DFT results

According to MACE-MPA-0 (machine-learned potential), Hf4GaGeC2 (P-6m2) has an incompressibility of 147 GPa.
According to r2SCAN, Sc3InAl4N8 (Cm) has an a-axis lattice constant of 19.93 angstrom, a lattice parameter b of 3.044 angstrom and a lattice parameter c of 5.329 angstrom.
At the MS-B86bl level, PdAuSb2(10-10) (P-3m1) (3.7 Å thick film) shows a N(E) within ~0.2 eV of E_F of 0.225 states/eV per atom.
At the r2SCAN level, N substituting for O (site 5 of 5) in NaTePO5 (P-1) (1 in 20) shows a total spin moment m_s of the cell of 1 Bohr magnetons and a highest spin magnetic moment among all atomic sites of 0.502 Bohr magnetons.
According to r2SCAN, W6Si3C2N (P2) has an E_form of 0.07 eV per atom.
At the LDA level, a P atom occupying a S lattice site (site 3 of 3) in CdZn3S3Te (Cm) (substituted fraction x = 1/12) (remark: doubtful) shows a total spin moment m_s of the cell of 0.000 Bohr magnetons and a highest spin magnetic moment among all atomic sites of 0.000 Bohr magnetons.
According to r2SCAN+D3(BJ)-ATM+SOC, a neutral Zr vacancy in ZrTa3Nb4 (P4/mmm) (32 atoms per supercell) has a N(E) within ~0.4 eV of E_F of 1.206 states/eV per atom.
At the r2SCAN+D3(BJ) level, La2PtAs2 (P63/mmc) shows a N(E) within ~0.4 eV of E_F of 0.211 states/eV per atom.
According to r2SCAN, a Fe atom occupying a Zr lattice site in zirconium(IV) oxide (Pca21) (substituted fraction x = 1/8) has an energy of substitution of 8.17 eV.
According to HSE06, the (100) surface of WRu4Al3 (I4/mmm) (4.2 Å film) has a calculated bandgap energy of 0.00 eV.
At the optB88-vdW level, Hf2Pd2Te7Cl (Cm) (two widely spaced dopants) shows a N(E) within ~0.4 eV of E_F of 0.413 states/eV per atom.
At the PBEsol level, FeNiZn2(110) (P4/mmm) (5.5 Å thick film) shows a surface energy of 1.92 J m⁻².
According to MACE-MPA-0 (machine-learned potential), BaAgI3 (C2/m) has a polycrystalline shear modulus in the Voigt-Reuss-Hill approximation of 5.13 GPa, a Hill-averaged Young's modulus of 13.86 GPa, a Poisson's ratio (Voigt–Reuss–Hill average) of 0.352, a v_L (polycrystal) of 2.150 km s⁻¹, an aggregate shear-wave velocity V_S of 1.028 km s⁻¹ and a Debye characteristic temperature from elastic data of 98.38 K.
According to r2SCAN, HfTiCu(110) (I4mm) (10.7 Å thick film) has a mean nearest-neighbor separation of 2.621 angstrom, an extent of the slab's atomic coordinates along the surface normal of 8.592 angstrom and a shortest nearest-neighbor distance of 2.521 angstrom.
At the optB88-vdW level, Pt2Ag3(10-11) (R-3m) (4.8 Å thick film) shows a work function φ of 5.24 eV.
According to r2SCAN+D3(BJ), a neutral Ga vacancy (site 2 of 3) in InGa3Te3S (P3m1) (32 atoms per supercell) (remark: doubtful) has a total spin moment m_s of the cell of 0.333 Bohr magnetons and a highest spin magnetic moment among all atomic sites of 0.035 Bohr magnetons.